First-principles data

CoPtNiSi3(11-20) surface (R3m) (3.7 Å film) was studied in DFT-PBEsol (remark: doubtful: the cells may differ in a second way, such as a distortion that only some of them made, so their differences needn't come from the stated change), where its surface formation energy equals 1.73 J m-2.

FeCoNi3(110) surface (I4mm) (3.5 Å film) was studied in PET-OMat-S (machine-learned potential), where its surface formation energy equals 2.38 J m-2.

Within DFT-r2SCAN, Si_Al in L21 NbRu2Al (1 in 8) is found to have a ΔE_sub of 0.61 eV.

Vac_V^0 in orthorhombic PVO4 (Cmcm) (36-atom cell, from the pure elements) was studied in DFT-r2SCAN (remark: not the ground state), where its defect formation enthalpy ΔH_f equals 6.48 eV.

Within DFT-r2SCAN, a (110)-oriented slab of MnRhTe (about 11 Å thick (on the ordered crystal's own axes), with Cd for the outermost Mn) is found to have a net magnetic moment μ of 0.79 μB per atom.

Within DFT-HSE06, Fr2As3 (Fmmm) is found to have a volume per atom of 42.8 Å³/atom.

Within DFT-HSE06, Si2S3O (C2) is found to have a volume per atom of 20.8 Å³/atom.

Within DFT-r2SCAN, Pb_Al in Sr2CaPt7Al2 (R-3m) (12.5% Pb) is found to have an average DOS within approximately ±0.4 eV of the Fermi level of 0.376 states/eV per atom.